According to DFT (r2SCAN), NbB2 on AlGaAs2(110) has an interface energy of 1.23 J/m^2.